DFT results

At the r²SCAN level, a Si vacancy in α-quartz silicon(IV) oxide (total magnetic moment 1 μB for q = -3 and 0 μB for q = -4, metastable configuration at q = -4) (remark: an unsure charge correction; other motions may carry the capture; one vibration describes it poorly; such barriers missed their lab check, and real ones can be far lower) shows a Marcus barrier height for hole trapping at the defect with charge -4 of 2.47 eV. According to LAK on r²SCAN geometries, an O atom (bonded to 1 In and 2 Ga at 1.89 to 2.12 Å) in amorphous InGaZnO4 of low density (4.75 g/cm³) (defect-free, quenched sample 5) (remark: such values missed their lab check; a learned potential made the glass) has a ¹⁷O quadrupolar coupling constant C_Q of 4.58 MHz. According to HSE06-D3(BJ)//r²SCAN+rVV10, the reaction tBuCOOH → O2CtBu* + H* (by O-H scission; tBuCOOH = pivalic acid) on a-Al2O3 slab with 7.2 surface OH per nm² (slab cell with a surface area of 1.11 nm²) (remark: r2SCAN+rVV10 missed its lab check on barriers; one patch of a glass that a learned potential made; the slab has a lower form) has a ΔETS (vs. separated reactants) of -1.16 eV. At the rev-vdW-DF2 level, a parallel bilayer of H-WTe2 on H-MoTe2 in AbA BcB stacking (sites labeled bottom to top, uppercase for anions and lowercase for cations, strained to the same lattice parameter) (remark: not checked against measurements; sensitive to the choice of valence shells) shows a perpendicular distance between facing atomic planes of neighbouring layers of 3.457 angstrom. According to r²SCAN+rVV10, an antiparallel vdW heterojunction of 1L HfS2 on 1L ZrS2 during interlayer slip from AbC-AcB to AbC-BaC (sites labeled bottom to top, uppercase for anions and lowercase for cations, strained to the same lattice parameter) (remark: not checked against measurements) has a sliding barrier (out of AbC AcB stacking) of 12.80 meV per unit cell, a sliding barrier per area (out of AbC AcB stacking) of 1.109 meV/Å², a sliding barrier (out of AbC BaC stacking) of 10.89 meV per unit cell and a peak interlayer shear stress (out of AbC AcB stacking) of 258 MPa. According to HSE, Bi migration by the vacancy mechanism in diamond cubic Si (Fd-3m) (path: the lowest for long-range travel, on Si's site, paired with a vacancy of Si, charge -1) (remark: a change of spin could lower the barrier; the same calculation in r2SCAN missed its lab check) has a minimum eigenvalue of ΔPij = Pij(saddle) − ⟨Pij(ground state)⟩, averaged over orientations, P being the elastic dipole tensor (positive for expansion) of -14.4 eV, a middle eigenvalue of ΔP = P_saddle − ⟨P_ground state⟩, with ⟨ ⟩ the average over orientations (positive for lattice expansion) of -5.2 eV and a largest eigenvalue of ΔPij = Pij(saddle) − ⟨Pij(ground state)⟩ averaged over orientations (positive for lattice expansion) of 1.0 eV. According to r²SCAN+rVV10, the reaction O-H* + Hf(MeCp)2Me(OMe) → O-Hf(MeCp)2Me* + MeOH (Hf(MeCp)2Me(OMe) = methoxo(methyl)bis(methylcyclopentadienyl)hafnium) at a full inhibitor layer of (dimethylamino)trimethylsilane (bound by SiMe3(NMe2) + H* → SiC3H9* + C2H7N; 2.5 per nm²) on a-HfO2 slab with 6.7 surface OH per nm² (slab cell with a surface area of 1.19 nm²) (remark: not checked against measurements; a surface atom is drawn up, over an unknown barrier; an unconfirmed saddle; one patch of a glass that a learned potential made) has a ΔETS (vs. separated reactants) of 1.50 eV, a reaction barrier from the adsorbed state of 2.32 eV and an inhibitor-induced shift in transition-state energy (inhibited minus uninhibited surface, each at its best site) of 2.21 eV. According to GGA-PBEsol, the band of the antisymmetric deformation of SiH3 bonded to Si (2 modes per cell) at the reacting site after the step SiH4(g) → SiH3* + H* (at the two atoms of one dimer (bare Si and bare Si)) on clean Si0.75Ge0.25(001)-2×1 (A_cell = 2.4 nm²) (remark: not checked against measurements; the product may have lower forms) has an IR intensity per cell from the dynamic dipole normal to the surface of 2.4 km/mol. At the r²SCAN + defect scattering theory level, substitutional Se in molybdenum (#229) shows a dilute-limit defect resistivity per at.% of 8.12 μΩ cm per at.%. According to r²SCAN, a Zn atom (bonded to 5 O at 1.97 to 2.19 Å) in amorphous In-Ga-Zn oxide (In:Ga:Zn = 2:2:1) (defect-free, quenched sample 6) (remark: such values missed their lab check; a learned potential made the glass) has a ⁶⁷Zn C_Q of -9.5 MHz and an electric field gradient asymmetry parameter of 0.83. At the rev-vdW-DF2 level, the reaction Ti(CH3)2Cp2* → Ti(CH3)Cp2* + CH3* on Si-terminated C54-TiSi2(111) (remark: this method missed its lab check; the barrier may be too low, as DFT didn't follow the whole path) shows a forward activation barrier from the adsorbed reactant of 0.13 eV and an apparent activation barrier, referenced to the gas-phase reactant of -0.54 eV. According to optB88-vdW//rev-vdW-DF2, the decomposition of surface-bound CCHCH2CHCCH2CH2CHO to surface-bound CCHCH2CCCH2CH2CHO and hydrogen adatom on Ru(0001) (remark: not checked against measurements) has a ΔrE for separately adsorbed species of -0.78 eV. At the LAK level, NbRh3 (#194) (remark: not checked against measurements) shows a Sharvin conductance per unit area through the (0001) plane of 0.813 ×10¹⁵ S/m², a Sharvin conductance per unit area through the (10-10) plane of 0.743 ×10¹⁵ S/m², a Sharvin conductance per unit area through the (11-20) plane of 0.739 ×10¹⁵ S/m², a Sharvin conductance per unit area through the (10-11) plane of 0.867 ×10¹⁵ S/m² and an orientation-averaged ballistic conductance per unit area of 0.818 ×10¹⁵ S/m². At the HSE level, O-site C in hafnium zirconate (#7) (alloy with ordered site occupancies, energetically preferred defect structure taken separately for each charge) (remark: not checked against measurements) shows a shift of the defect formation energy on -1.5% hydrostatic volume change, q = -2, Fermi level pinned at the valence band maximum of 174 meV, a shift of the defect formation energy on +1.5% hydrostatic volume change, q = -2, Fermi level pinned at the valence band maximum of -157 meV, a formation enthalpy change of the defect in charge state -2 with -2% equibiaxial strain in the (001) plane, Fermi energy at the valence-band edge of 233 meV, a formation enthalpy change of the defect in charge state -2 with +2% equibiaxial strain in the (001) plane, Fermi energy at the valence-band edge of -199 meV, a ΔEf (q = -2, EF = E_VBM) at -1% strain under uniaxial stress along [100] of -16 meV and a ΔEf (q = -2, EF = E_VBM) at +1% strain under uniaxial stress along [100] of 17 meV. According to r²SCAN with HSE06 band edges, interstitial As in beta-Si3N4 (P63/m) (in the growth that favours it most, with chemical potentials relative to the elements of 0 eV for As) (remark: a lower state may be missing; not checked against measurements) has a formation energy at the VBM for charge state +2 of 1.64 eV, a formation energy at the VBM for charge state +1 of 3.44 eV, a formation energy at the VBM for charge state 0 of 6.31 eV, a formation energy at the VBM for charge state -1 of 9.66 eV, a formation energy at the VBM for charge state -2 of 14.15 eV and a formation energy at the VBM for charge state -3 of 18.51 eV. According to PBEsol + Boltzmann transport, CsCl-type OsAl(110) with one adsorbed N atom per cell (102 Å² surface cell) (remark: the same calculation in r2SCAN missed its lab check on pure metals; the bare face reconstructs in this cell) has a diffuse scattering fraction 1 - p (0 for specular scattering) of 0.709, a resistivity size-effect coefficient per surface, Δρ × t, thick-film limit, average over current directions of 7.70 μΩ cm nm, a one surface's contribution to (ρ − ρ0)d in a thick film with current along [001] of 3.77 μΩ cm nm, a one surface's contribution to (ρ − ρ0)d in a thick film with current along [1-10] of 11.66 μΩ cm nm, a σd (diffuse scattering, per defect) of 13.4 Å² and a defect contribution to resistivity times film thickness, relative to the clean surface and normalized to 1 defect/nm² of 1.45 μΩ cm nm.